DFT results

When KNa2P [Fm-3m] is calculated with DFT-r2SCAN, the formation energy is -0.41 eV/atom.
When tetragonal Zn₃Ni₂Rh [#123] is calculated with DFT-PBEsol (remark: without LO-TO splitting), the highest zone-center phonon is 246 cm-1.
When a platinum-for-cobalt substitution (Pt_Co) (12-fold site) in hexagonal Al₅Co₂ [#194] (sublattice concentration 1/8) is calculated with TASK, the density of states within about 0.4 eV of the Fermi level is 0.234 states/eV per atom.
When neutral yttrium on the tin site (Y_Sn) in monoclinic SnY₄PTe₂ [#10] (32-atom simulation cell) is calculated with r2SCAN+SOC, the density of states within about 0.4 eV of the Fermi level is 0.406 states/eV per atom.
We ran DFT-PBEsol on a neutral vacancy on the carbon sublattice (V_C) (site 3 of 3) in rhombohedral Ti₃Zr₂C₅ [#166] (40-atom simulation cell) and found that its density of states within about 0.4 eV of the Fermi level is 0.214 states/eV per atom.
When RbK2Ag3C6 [C2/m] is calculated with DFT-PBEsol, the hole mass (harmonic mean over directions) is 0.981 m_e, the shear modulus (Hill average) is 15.71 GPa, the Young's modulus (Hill average) is 40.55 GPa, the highest zone-centre vibration of the computed cell is 1980 cm⁻¹, the energy of mixing from KAgC2 and RbAgC2 in the P4/mmm structure is 2.788 meV/atom and the Poisson's ratio (Hill average) is 0.291.
We ran DFT-HSE06 on a gold-for-rhodium substitution (Au_Rh) (site 4 of 4) in trigonal Pt₄Rh₇Ru [#164] (with 3.57% gold) and found that its density of states within about 0.4 eV of the Fermi level is 1.012 states/eV per atom.
When tetragonal Al₄GaInY₂ [#123] is calculated with AM05, the density of states within about 0.4 eV of the Fermi level is 0.349 states/eV per atom.
When a boron-for-nitrogen substitution (B_N) in hexagonal WN [#187] (sublattice concentration 1/18) is calculated with DFT-r2SCAN, the density of states within about 0.4 eV of the Fermi level is 0.465 states/eV per atom.
We ran r2SCAN+rVV10 on monoclinic In₃AlB₄Sb₆As₂ [#8] and found that its density of states within about 0.4 eV of the Fermi level is 0.121 states/eV per atom and its energy of mixing from In2B2Sb3As and Al2B2Sb3As in the P3m1 structure is 6.029 meV/atom.
We ran SG4 on Cl substituting for N (site 2 of 2) in Ta2N [P-31m] (1 in 9) and found that its density of states within about 0.4 eV of the Fermi level is 0.461 states/eV per atom.
When the (100) surface plane of orthorhombic Zn₃Hg₂Se₅ [#44] (d_slab = 8.2 Å) is calculated with DFT-HSE06, the calculated band gap is 2.05 eV.
When the (110) surface plane of monoclinic NbAlO₄ [#12] (d_slab = 7.2 Å) is calculated with DFT-PBEsol, the calculated smallest direct gap is 3.774 eV.
We ran DFT-PBEsol on the (101̄0) surface plane of hexagonal Ni₂BaGe [#194] (d_slab = 10.7 Å) and found that its calculated band gap is 0.00 eV.
When rhombohedral InCuO₃ [#160] is calculated with DFT-r2SCAN, the lattice constant a is 3.402 Å, the lattice constant c is 16.85 Å, the density is 6.675 g/cm³, the mean distance to the nearest neighbour is 1.928 Å and the shortest distance between two atoms is 1.836 Å.
When the (010) surface plane of monoclinic IrRb₄O₄ [#12] (d_slab = 6.5 Å) is calculated with DFT-PBEsol (remark: doubtful: two programs disagree under PBEsol), the largest spin moment on one atom is 1.236 μB.